{"compound": "4H-silicon carbide", "system": "Tc_Si defect, 4H polytype, charge 0, spin 1/2, on the quasi-cubic site of Si, about C1 symmetry, nucleus: Si with 4 C at 1.88 to 1.89 Å, 3.09 Å from the atom with the most spin, mean of 2 alike", "method": "r2SCAN on HSE06 geometries", "remark": "the isotropic part lacks core polarization", "A_iso(²⁹Si) [MHz]": -45.0, "axial component b of the ²⁹Si hyperfine tensor (A∥ = a + 2b) [MHz]": -3.34}